| formula | space group | functional | remark | result |
|---|---|---|---|---|
| Ba$_{2}$FeZnN | P4/mmm, #123 | PBEsol | not the ground state; doubtful | lowest zone-centre optic mode frequency (negative when imaginary) 25.43 1/cm |
| Nb$_{4}$W$_{2}$Si$_{3}$Ge | Immm, #71 | r2SCAN+SOC | doubtful: it includes the strain energy of another functional's geometry | energy relative to the Amm2 ordering -0.763 meV per atom |